We ran HSE06 with spin-orbit coupling on Bi2I2Sr4Te3 (R-3m, rhombohedral) and found that its HSE06+SOC band gap is 0.11 eV and its HSE06 topological band gap is 0.11 eV.